Task: estimate the DFT (r2SCAN) result for Cs$_2$PbF$_6$ [P$\bar{3}$m1, No. 164].
Answer: average Cs Bader charge 0.94 e, average Pb Bader charge 2.47 e and average F Bader charge -0.72 e

Task: estimate the DFT (r2SCAN) result for Y$_3$Ni$_4$Ge$_4$ [Immm, No. 71].
Answer: ω$_p$ 3.79 eV, root-mean-square Fermi velocity 3.92 ×10⁵ m/s, interconnect figure of merit ρλ 14.2 ×10⁻¹⁶ Ω m², minimum unscreened plasma frequency 3.13 eV, largest intraband plasma frequency 4.29 eV and electrical resistivity times electron mean free path (ρ·λ) for transport along the best axis 10.5 ×10⁻¹⁶ Ω m²